Calculated properties

When CdSb2O4 (C2/m) is calculated with r2SCAN+rVV10, the density ρ is 6.26 g/cm^3, the energy relative to competing phases is 17 meV per atom and the cohesive energy per atom is 4.04 eV atom⁻¹. When Na7Pd4As (P3m1) (no spin) is calculated with r²SCAN, the density ρ is 3.68 g/cm^3, the cohesive energy per atom is 2.43 eV atom⁻¹ and the N(E_F) is 0.506 per eV per atom. We ran r²SCAN on Li6Ba (P4/mmm) and found that its density ρ is 1.52 g/cm^3, its energy relative to competing phases is 49 meV per atom, its cohesive energy per atom is 1.59 eV atom⁻¹ and its N(E_F) is 0.70 per eV per atom. We ran r2SCAN+rVV10 on Ca2Cu2Br (P63/mmc) and found that its density ρ is 4.05 g/cm^3, its energy relative to competing phases is -7 meV per atom, its cohesive energy per atom is 3.59 eV atom⁻¹ and its N(E_F) is 0.38 per eV per atom. We ran r²SCAN on HfTcH (P4/mmm) and found that its density ρ is 12.35 g/cm^3, its energy relative to competing phases is 59 meV per atom and its N(E_F) is 0.21 per eV per atom. We ran r²SCAN on KSb2(PO4)(SO4)2 (P-1) and found that its density ρ is 3.68 g/cm^3, its energy relative to competing phases is -5 meV per atom and its cohesive energy per atom is 4.50 eV atom⁻¹. We ran r²SCAN on CaMg4Rh6Sb6 (Im-3m) and found that its density ρ is 7.25 g/cm^3, its cohesive energy per atom is 3.83 eV atom⁻¹ and its N(E_F) is 0.366 per eV per atom. When YPtGa (Pnma) is calculated with r²SCAN, the density ρ is 10.07 g/cm^3, the energy relative to competing phases is -76 meV per atom, the cohesive energy per atom is 5.42 eV atom⁻¹ and the N(E_F) is 0.52 per eV per atom. We ran r²SCAN on Pt5SnSi (P4/mmm) and found that its density ρ is 16.72 g/cm^3, its energy relative to competing phases is -13 meV per atom, its cohesive energy per atom is 5.76 eV atom⁻¹ and its N(E_F) is 0.14 per eV per atom. We ran r²SCAN on SbAs (P213) and found that its density ρ is 5.56 g/cm^3, its energy relative to competing phases is 33 meV per atom and its cohesive energy per atom is 2.68 eV atom⁻¹. In experiments on SbAs (allemontite, R-3m), the density is 6 g/cm³. We ran r2SCAN+rVV10 on ordered Na0.5Li0.5YF4 (Cmcm) and found that its density ρ is 3.99 g/cm^3, its energy relative to competing phases is 22 meV per atom and its cohesive energy per atom is 5.60 eV atom⁻¹. We ran PBE on KLiO (P63/mmc) and found that its density ρ is 2.41 g/cm^3, its energy relative to competing phases is 87 meV per atom and its cohesive energy per atom is 3.21 eV atom⁻¹. We ran r²SCAN on Li6Zr2O7 (C2/c) and found that its density ρ is 3.57 g/cm^3, its energy relative to competing phases is -14 meV per atom and its cohesive energy per atom is 5.49 eV atom⁻¹. We ran r²SCAN on Ti2TcPt (Fm-3m) and found that its density ρ is 10.73 g/cm^3, its energy relative to competing phases is 49 meV per atom, its cohesive energy per atom is 6.14 eV atom⁻¹ and its N(E_F) is 0.82 per eV per atom. When LiPdCuH2 (P3m1) is calculated with r²SCAN, the density ρ is 6.53 g/cm^3, the energy relative to competing phases is 144 meV per atom, the cohesive energy per atom is 3.02 eV atom⁻¹ and the N(E_F) is 0.15 per eV per atom. When CaAgPb (P-6m2) is calculated with r²SCAN, the density ρ is 7.63 g/cm^3, the cohesive energy per atom is 3.05 eV atom⁻¹ and the N(E_F) is 0.201 per eV per atom.